free-standing (110)-oriented film of polar orthorhombic HfO₂ (Pmn21, 5 cation layers thick), H₂O adsorbed on both surfaces at 2 per 47 Å² each, indexed to lattice parameters 3.4, 5.1 and 3.8 Å
functional: one-shot HSE06 on r²SCAN+rVV10 orbitals and geometries
remark: not checked against measurements; sensitive to the arrangement of H; the k-mesh can miss a band edge
electron affinity (from the bulk band edge, face with the higher vacuum level): 2.09 eV
electron affinity (from the bulk band edge, face with the lower vacuum level): 2.06 eV

t-Hf₀.₅Zr₀.₅O₂ (110) slab in vacuum (P42/nmc, 6 cation layers), indexed with a = 3.6 Å, b = 3.6 Å, c = 5.2 Å, alternating Hf/Zr layers, no adsorbates
functional: HSE06 on r²SCAN+rVV10 geometries
remark: not checked against measurements; it may have no barrier to the lower form; only metastable; the k-mesh can miss a band edge
electron affinity (from the bulk band edge, mean of both faces): 2.96 eV

a free-standing (110) film of 4 cation layers cut from tetragonal (P42/nmc) ZrO2, indexed on a 3.6 × 3.6 × 5.2 Å cell, in-plane lattice relaxed, with areas as cut, bare, held to its symmetry
functional: one-shot HSE06 on r²SCAN+rVV10 orbitals and geometries
remark: not checked against measurements; keeps its phase only while its symmetry is held; the k-mesh can miss a band edge
electron affinity (from the bulk band edge, mean of both faces): 3.19 eV